DFT results

YAuO (P4/nmm, no. 129) by MACE-MPA-0 (machine-learned potential) -> lowest zone-center optical phonon frequency (negative if imaginary) 59.50 cm⁻¹
PtNi3GeSi3 (R3), neutral Ge vacancy, 32-atom cell, from the pure elements by HSE (remark: doubtful: it includes the strain energy of another functional's geometry) -> formation enthalpy -1.4 eV
Cd2ZnSe3(10-10) slab (P31m, no. 157), film 6.3 angstroms in thickness by WC -> ionization potential 5.9 eV
Ti3CN2(100) slab (P4/nmm, no. 129), film 4.5 angstroms in thickness by r²SCAN -> average distance from each atom to its closest neighbor 2.067 Å, slab thickness between the outermost nuclei 3.118 Å, minimum atomic pair distance r_min 2.007 Å
Ni2Ge3O8(110) slab (C2/m, no. 12), film 9.8 angstroms in thickness by GGA-PBEsol -> ionization potential 6.0 eV
Hf2Ta2C3 (R3m, no. 160), neutral Ta monovacancy (3-fold site), 28-atom simulation cell by GGA-PBEsol (remark: doubtful: the average over energy may be far from the value at the Fermi level itself, and can even change the other way) -> DOS within ~0.4 eV of EF 0.376 states/eV per atom
SiGe (P21/m) by HISS -> theoretical energy gap 1.2 eV; vs lab value: Si0.5Ge0.5 (alloy, amorphous): optical gap = 1.43 eV (film, hydrogenated a-Si,Ge:H, about 50 at.% Ge, magnetron sputtered, Tauc plot)
MgTe (R-3m, no. 166), Bi incorporated on the Te sublattice, substitution level 1/14 by HSE06+D3(BJ) -> theoretical largest eigenvalue gap in the neighborhood of the Fermi level 1.561 eV, theoretical highest occupied to lowest unoccupied eigenvalue gap 0.952 eV, net magnetic moment of the simulation cell (spin only) 1 μ_B, largest on-site spin moment 0.317 μ_B; vs lab value: undoped MgTe (zincblende, F-43m): band gap = 3.4 eV (direct, low temperature)
Zr2ZnC (Cmcm), (001) surface, 9.1 Å film by r²SCAN -> electron work function 3.8 eV
Sr4Mg3Ag (P4/mmm, no. 123) by PET-OMAD-S (machine-learned potential) -> compression modulus 22 GPa
ZnReF6(11-20) slab (R-3, no. 148), film 12.9 angstroms in thickness by GGA-PBEsol -> largest on-site spin moment 1.696 μ_B
InTaO3 (C2/m, no. 12) by GGA-PBEsol -> cell volume per atom 16 Å3/atom